Formula	System	Method	Remark	Bader charge of the reacting C atom at the transition state [e]	Bader charge of the reacting H atom at the transition state [e]
bare WC(0001), ending in W	reaction Ru(EtCp)2 → C14H17Ru* + H* (by C-H scission; Ru(EtCp)2 = bis(ethylcyclopentadienyl)ruthenium), 0.88 nm² periodic slab model	r²SCAN+rVV10	crowded by its periodic images	-0.54	-0.10